First-principles data

1. SrMg5Sn2 [Immm], (121) surface: DFT (r2SCAN) surface energy 0.62 J/m²
2. Mo$_{4}$FeB$_{3}$ [I4/mcm], (001) face: DFT (r2SCAN) surface energy 3.20 J/m²
3. YNi$_{4}$Si [Cmmm], (221) face, nonmagnetic calculation: DFT (r2SCAN) surface energy 2.05 J/m²
4. Cu3GeTe4 [I-42m], (101) surface: r2SCAN+rVV10 surface energy 0.57 J/m²
5. ZrFe$_{6}$Ga$_{6}$ [Immm], (010) face: DFT (r2SCAN) surface energy 1.74 J/m²
6. chalcopyrite MgGeAs$_{2}$, (102) face: r2SCAN+rVV10 surface energy 0.80 J/m²
7. Ni2GaO2(BO3) [Pbam], (201) surface: r2SCAN+U surface energy 1.19 J/m²
8. Cu$_{2}$Al$_{3}$ [P-3m1], (10-10) face: DFT (r2SCAN) surface energy 1.20 J/m²